bare Ir(111), surface Ir atom (bonded to 9 Ir, and to C of the adsorbate; 0.1 Å above the adsorbate-free surface's top heavy atom; one of 2 alike) beside reacted InMe3 (split into CH3In (on Ir) and 2 × CH3 (on Ir)), coverage 0.98 per nm²
functional: RPBE ΔSCF on r2SCAN+rVV10 geometries
remark: its lab check passed, but had no case like this; other products may be lower
Ir 4f7/2 XPS peak position on a Fermi-referenced binding-energy scale calibrated with one measured line: 60.50 eV
XPS chemical shift of Ir 4f7/2 from the substrate component: -0.31 eV